First-principles data

formula; symmetry; system; functional; remark; formation energy [eV]
InGa3Al2N6; C222; neutral H interstitial, 24-atom cell, from the pure elements; DFT (LDA); doubtful: it includes the strain energy of another functional's geometry; 2.35
MnAlGe; Pnma; neutral Al vacancy, 24-atom cell, chemical potentials of the pure elements; DFT-PBEsol; doubtful; 2.15
In3Sn5; Pmmm; neutral In vacancy (next to 2 In and 10 Sn), 32-atom cell, In-rich; DFT-HSE06; doubtful: it includes the strain energy of another functional's geometry; 0.32
LaPd₆Te₂; Cm; neutral Pd vacancy (next to 4 La and 8 Pd), 36-atom cell, chemical potentials of the pure elements; optB88-vdW; doubtful: it includes the strain energy of another functional's geometry; 1.14